Computed values

wurtzite AlN, O–H defect pair (O_{N}–H_{i}), charge +1, spin 1/2, about Cs symmetry, nucleus: N with 4 Al at 1.87 to 1.90 Å, 2.33 Å from the atom with the most spin, mean of 2 alike by r2SCAN on HSE06 geometries (remark: this charge is never the stable one; in a test radical the isotropic part was over 25% off the all-electron value) -> isotropic ¹⁴N hyperfine coupling a 10.0 MHz, axial ¹⁴N hyperfine coupling b (A∥ = a + 2b) 3.60 MHz
wurtzite GaN (P63mc, hexagonal), vacancy on the Ga sublattice (VGa), charge -1, spin 1, about Cs symmetry, nucleus: N with 3 Ga at 1.92 to 1.93 Å, with the most spin, mean of 2 alike by PBEsol on HSE06 geometries -> isotropic ¹⁴N hyperfine coupling a 12.1 MHz, axial ¹⁴N hyperfine coupling b (A∥ = a + 2b) 14.4 MHz, quadrupole coupling eQVzz/h of ¹⁴N 2.33 MHz, net spin on the atom (in its Voronoi cell) 0.638 electrons
beta-Si3N4, substitutional Zn impurity at the Si site (ZnSi), charge 0, spin 1, about Cs symmetry, nucleus: N with 3 Si at 1.73 to 1.76 Å, 2.84 Å from the atom with the most spin, mean of 2 alike by r2SCAN on HSE06 geometries (remark: in a test radical the isotropic part was over 25% off the all-electron value) -> isotropic ¹⁴N hyperfine coupling a 3.40 MHz, axial ¹⁴N hyperfine coupling b (A∥ = a + 2b) 2.41 MHz
c-BN, vacancy on the N sublattice (VN), charge 0, spin 1/2, about D2d symmetry, nucleus: N with 4 B at 1.56 Å, 2.9 Å from the atom with the most spin, mean of 2 alike by DD-PBE0 on HSE06 geometries -> isotropic ¹⁴N hyperfine coupling a 0.38 MHz, axial ¹⁴N hyperfine coupling b (A∥ = a + 2b) 0.15 MHz, quadrupole coupling eQVzz/h of ¹⁴N -0.10 MHz, net spin on the atom (in its Voronoi cell) 0.000 electrons